DFT results

crystal & space group & system & method & remark & result \\
\hline
monoclinic hafnium dioxide & P2₁/c, No. 14 & (N_{O} + C_{O}) complex, charge +2, spin 1/2, on the O site with 3 Hf at a mean 2.08 Å and the O site with 3 Hf at a mean 2.08 Å, about C1 symmetry, nucleus: O with 4 Hf at 2.07 to 2.31 Å, 4.05 Å from the atom with the most spin & HSE06 & - & PAW-sphere p spin population of the atom 0.010 electrons \\
the gas-phase dissociative ionization e⁻ + CoCl(CO) → CoCl⁺ + CO + 2 e⁻ & - & - & B2GP-PLYP-D3(BJ)//ωB97X-D3(BJ) & not checked against measurements & minimum energy thermochemically required for the reaction at 0 K 10.92 eV \\
amorphous InGaZnO₄ with a low mass density of 5.24 g cm⁻³ & - & O atom (bonded to 2 In and 2 Zn; 3.98 Å from the defect) at an O vacancy (charge 0; the missing O was bonded to 1 In, 2 Ga and 1 Zn; nearest metals Zn at 1.7 Å, Ga at 1.8 Å, Ga at 1.9 Å, In at 2.5 Å and Zn at 3.7 Å) & r²SCAN & not checked against measurements; a learned potential made the glass; with the core hole its sign may differ & ΔE_B(O 1s, initial state) with respect to the pristine-film O average -0.29 eV; ΔE_B(O 1s, initial state) with respect to the same site in the defect-free cell 0.02 eV \\
polar orthorhombic (Pca21) HfO2 with Ca on 3.12% of the cation sites and compensating vacancies on 1.56% of the O sites & - & (111) film at +1% biaxial strain, one quasi-random Hf31CaO63 cell, single domain, axis 1 the long one and 3 along the polarization as counted from fluorite & r²SCAN & not checked against measurements & elastic constant C11 332 GPa; elastic constant C22 389 GPa; elastic constant C33 391 GPa; elastic constant C23 123 GPa; elastic constant C13 94 GPa; elastic constant C12 124 GPa \\